DFT results

With GGA-PBEsol, we obtain for a kink in the A step (close-packed, with a square microfacet) on the (111) surface of Pt (space group Fm-3m) (unreconstructed, from the vicinal (9 7 13) surface with kinks 6.9 Å apart and terraces 9.3 Å wide, mean over the Pt atoms with 9 neighbours within 3.32 Å) an atomic shift from the bulk-truncated position perpendicular to the vicinal plane (positive toward the vacuum) of 0.01 Å, an average change from bulk in the lengths of bonds to neighboring atoms of -0.7 % and a mean energy of the filled d states (EF set to zero) of -2.82 eV.
With r²SCAN, we obtain for the (210) surface of CoSi2 (space group Fm-3m) (fluorite-type structure, 15.4 Å slab, relaxed in the 1×1 cell, cut between atomic planes 0.59 Å apart, with Co outermost on one side and Si on the other, on the side cut with Si outermost, for the Co atom 0.46 Å below the outermost atom) (remark: r2SCAN probably overstates the clean faces' magnetism) an atomic displacement along the outward surface normal from the bulk-truncated position of 0.02 Å, an in-plane displacement from the bulk position of 0.03 Å, a net Bader charge of -0.79 e and a shortest cobalt-silicon distance of 2.235 Å.
With GGA-PBEsol, we obtain for the step along [01-1] (that of faces tilted towards (111)) on the (211) surface of tungsten (space group Im-3m) (vicinal (322), 9.1 Å terraces, step height 1 ML, no reconstruction, avg. over W sites with CN = 8 for r_cut = 3.28 Å) an atomic shift from the bulk-truncated position perpendicular to the vicinal plane (positive toward the vacuum) of -0.17 Å, an average change from bulk in the lengths of bonds to neighboring atoms of -3.0 % and a mean energy of the filled d states (EF set to zero) of -2.27 eV.
With GGA-PBEsol, we obtain for the step along [011] on the (100) surface of Ni (space group Fm-3m) (unreconstructed, one layer high, from the vicinal (7 -1 1) surface with terraces 8.6 Å wide, mean over the Ni atoms with 8 neighbours within 2.94 Å) an atomic shift from the bulk-truncated position perpendicular to the vicinal plane (positive toward the vacuum) of -0.05 Å, an average change from bulk in the lengths of bonds to neighboring atoms of -1.1 %, a mean energy of the filled d states (EF set to zero) of -1.72 eV and a site-resolved magnetic moment of 0.73 μB.
Calculations on a (100)-oriented surface of tin dioxide (space group P42/mnm) (tetragonal rutile structure, 19.0 Å slab cleaved where the atomic layers lie 0.53 Å apart, both surfaces ending in O, optimized (1×1) geometry, Sn site 1.03 Å inward from the outermost surface atom) with r²SCAN yield an atomic displacement along the outward surface normal from the bulk-truncated position of 0.02 Å, an in-plane displacement from the bulk position of 0.06 Å, a net Bader charge of 2.45 e and a shortest tin-oxygen distance of 1.999 Å.
Calculations on a (01-12)-oriented surface of tantalum nitride (space group P-6m2) (WC prototype, asymmetric 16.3 Å slab optimized with 1×1 periodicity, cut across a 0.42 Å interplanar gap to end in N on one side and Ta on the other, Ta site 0.77 Å beneath the top atom on the N side) with r²SCAN (remark: r2SCAN probably overstates the clean faces' magnetism) yield an atomic displacement along the outward surface normal from the bulk-truncated position of -0.02 Å, an in-plane displacement from the bulk position of 0.10 Å, a net Bader charge of 2.06 e, a shortest tantalum-nitrogen distance of 1.917 Å and a site-resolved magnetic moment of 0.00 μB.